RPBE gives VFeO3 (space group R32) a D(E) averaged from about 0.2 eV below to about 0.2 eV above EF of 0.732 states/eV per atom, a degree of spin polarisation around EF of 19.08 % and a maximum local spin moment of 3.604 Bohr magnetons.
PBEsol predicts that an atomically thin sheet of tantalum(IV) selenide (+3% uniaxial strain along a shortest lattice vector, other dimensions held) has a work function of 5.5 eV.
LDA predicts that β-niobium subnitride (-2.4% biaxial strain in the (0001) plane) has a D(E) averaged from about 0.2 eV below to about 0.2 eV above EF of 0.369 states/eV per atom.
SevenNet-0 (machine-learned potential) gives Sr4RhTaO8 (space group C2/m) a softest optical mode frequency at q = 0 (negative if unstable) of 61.72 1/cm.